transition-state theory on HSE06-D3(BJ)//r2SCAN+rVV10 (no better than guessing on published processes) gives the initial uptake of HfCl4 after the inhibitor butanethiol (100 Pa; a layer with a one-molecule gap in each cell wherever it stays) on wurtzite CoO(0001) with 5.7 bridging OH per nm² (a model of cobalt's native oxide) versus amorphous SiO2 with 4.1 OH per nm² (precursor partial pressure 10 Pa) (remark: r2SCAN+rVV10 missed its lab check on sticking probabilities; first steps on ideal surfaces, not a film's selectivity; one patch of a glass that a learned potential made; the slab has a lower form; this approach missed its lab check on selectivity; uptake on oxidised Co is rough) a log10 of the uptake rate on oxidised Co over that on SiO2 (250 °C) of -6.6 and a log10 of the uptake rate on oxidised Co over that on SiO2 (350 °C) of -6.2.